DFT results

ScAl7N8 (Cm), Cl interstitial defect, alloy with an ordered atomic arrangement | DD-RSH-CAM (remark: a lower state may be missing; a charge may not be stable; the carriers may be the host's own; the guest may have taken a host atom's site; this method missed its lab check) | q_max (stable charge states): 4 e
hexagonal MoTe2, Sb incorporated on the Mo sublattice | HSE (remark: this method missed its lab check) | q_max (stable charge states): 1 e
anatase (TiO2), Zn interstitial defect | r2SCAN with HSE06 band edges (remark: a lower state may be missing; a further charge may be stable) | q_max (stable charge states): 2 e | lowest stable defect charge state: 0.00 e
α-TeO2 (P41212), W on Te's site | r2SCAN with HSE06 band edges (remark: a further charge may be stable) | q_max (stable charge states): 2 e | lowest stable defect charge state: 0.00 e
wurtzite GaN (P63mc), Pd on Ga's site | DD-RSH-CAM (remark: a charge may not be stable) | q_max (stable charge states): 2 e | lowest stable defect charge state: -2 e
monoclinic ZrO2, vanadium incorporated on the Zr sublattice | DD-RSH-CAM (remark: this method missed its lab check) | q_max (stable charge states): 1 e | lowest stable defect charge state: -2 e
MgO (Fm-3m), P on O's site | DD-RSH-CAM (remark: a further charge may be stable; this method missed its lab check) | q_max (stable charge states): 5 e | lowest stable defect charge state: -1 e
cadmoselite (CdSe), Y incorporated on the Cd sublattice | r2SCAN+rVV10 with HSE06 band edges (remark: a further charge may be stable; this method missed its lab check) | q_max (stable charge states): 1 e | lowest stable defect charge state: 0.00 e
GaAl7N8 (Cm), La on Ga's site, an ordered alloy | HSE | q_max (stable charge states): 1 e | lowest stable defect charge state: 0.00 e
rutile MgF2, Cu interstitial defect | r2SCAN with HSE06 band edges (remark: a lower state may be missing; a charge may not be stable; the carriers may be the host's own) | q_max (stable charge states): 3 e
β-Ga2O3 (C2/m), Cr incorporated on the Ga sublattice, 4i Wyckoff site, 6 O neighbours, mean distance 2.00 Å | DD-RSH-CAM (remark: the carriers may be the host's own; a charge may not be stable; this method missed its lab check) | q_max (stable charge states): 3 e
2H-WS2 (P6_3/mmc), K interstitial defect | HSE (remark: a lower state may be missing; this method missed its lab check) | q_max (stable charge states): 1 e | lowest stable defect charge state: 0.00 e
zinc-blende GaAs (F-43m), Al interstitial defect | DD-RSH-CAM (remark: a charge may not be stable; a lower state may be missing; this method missed its lab check) | q_max (stable charge states): 3 e
cubic InAs (F-43m), Ti incorporated on the In sublattice | r2SCAN+rVV10 with HSE06 band edges (remark: this method missed its lab check) | q_max (stable charge states): 1 e | lowest stable defect charge state: 0.00 e
HfO2 (Pca2_1), Ru interstitial defect | HSE (remark: a lower state may be missing; the carriers may be the host's own; a charge may not be stable; this method missed its lab check) | q_max (stable charge states): 5 e
cubic Y2O3 (Ia-3), F incorporated on the O sublattice | r2SCAN with HSE06 band edges (remark: a further charge may be stable; this method missed its lab check) | q_max (stable charge states): 1 e | lowest stable defect charge state: 0.00 e